| crystal | system | functional | remark | result |
|---|---|---|---|---|
| MoO$_{2}$Cl$_{2}$* → MoOCl$_{2}$* + O* on Mo(110) precovered with 10.7 Si/nm² | in-plane cell area 1.12 nm² | rev-vdW-DF2 | this method missed its lab check on clean surfaces' barriers; an adsorbed state may be short-lived; the barrier may be too high, as the path starts above the reactants' lowest state; the saddle has no imaginary mode on a rigid slab; the surface itself rearranges | activation barrier from the adsorbed reactant 0.72 eV |
| loss of one H atom from adsorbed CH$_{3}$NH$_{2}$ to the Co(0001) surface, leaving CH$_{2}$NH$_{2}$* and H* | - | optB88-vdW//rev-vdW-DF2 | the same calculation in rev-vdW-DF2 missed its lab check | activation barrier from the adsorbed reactant 1.03 eV; energy of the transition state relative to the gas-phase reactant -0.06 eV |
| CH₂CNC* dissociation into CH₂C* and CN* on Ru(0001) | - | rev-vdW-DF2 | this method missed its lab check | activation barrier from the adsorbed reactant 0.45 eV |
| *CHC → *C2 + *H on the Al/Ir-terminated IrAl(110) facet | - | optB88-vdW//rev-vdW-DF2 | the same calculation in rev-vdW-DF2 missed its lab check | activation barrier from the adsorbed reactant 1.09 eV |
| reaction AlH(N(CH3)3)* → AlH* + N(CH3)3* on Al-terminated γ-TiAl(110) | - | r2SCAN+rVV10//rev-vdW-DF2 | the same calculation in rev-vdW-DF2 missed its lab check; the slab's lower magnetic state isn't used | activation barrier from the adsorbed reactant 0.49 eV |
| fragmentation of adsorbed Ta(CH$_{3}$)I$_{4}$ into TaI$_{4}$ and CH$_{3}$ adspecies on Al-terminated Al$_{3}$Ta(110) | - | rev-vdW-DF2 | this method missed its lab check | activation barrier from the adsorbed reactant 0.28 eV |
| reaction MoBr* → Mo* + Br* on Si-terminated tetragonal MoSi2(112) precovered with 7.3 Si per nm² | in-plane cell area 1.24 nm² | r2SCAN+rVV10//rev-vdW-DF2 | the same calculation in rev-vdW-DF2 missed its lab check on clean surfaces' barriers; the search may have missed a lower arrangement of the layer; only an estimate, as no saddle converged | activation barrier from the adsorbed reactant 0.30 eV; energy of the transition state less that on the clean surface, both relative to the gas -0.70 eV |
| splitting of chemisorbed CH$_{3}$C(CH$_{3}$)O into adsorbed CH$_{3}$CCH$_{3}$ and an oxygen adatom on Al-terminated Al$_{3}$Ti(110) | - | r2SCAN+rVV10//rev-vdW-DF2 | the same calculation in rev-vdW-DF2 missed its lab check | activation barrier from the adsorbed reactant 0.21 eV; energy of the transition state relative to the gas-phase reactant -1.01 eV |
| the reaction CH3CHCH2* → CH3CCH2* + H* on Mo/N-terminated β-Mo2N(001) | - | r2SCAN+rVV10//rev-vdW-DF2 | the same calculation in rev-vdW-DF2 missed its lab check | activation barrier from the adsorbed reactant 0.48 eV; energy of the transition state relative to the gas-phase reactant -1.24 eV |
| the reaction HCO* → CO* + H* on Al/Rh-terminated RhAl(110) | - | rev-vdW-DF2 | this method missed its lab check | activation barrier from the adsorbed reactant 0.66 eV |
| Si$_{2}$H$_{6}$* → SiH$_{3}$SiH$_{2}$* + H* on Ir(111) precovered with 7.8 Si/nm² | in-plane cell area 1.03 nm² | rev-vdW-DF2 | this method missed its lab check on clean surfaces' barriers | activation barrier from the adsorbed reactant 0.30 eV; reverse activation barrier from the separately adsorbed products 1.37 eV; energy of the transition state relative to the gas-phase reactant -0.05 eV |
| cyclo[C(CCH$_{3}$)CHCHCHCH]* + * → cyclo[C(CCH$_{3}$)CCHCHCH]* + H* on NiAl(110) (Al/Ni-terminated) | - | RPBE//rev-vdW-DF2 | - | activation barrier from the adsorbed reactant 0.57 eV |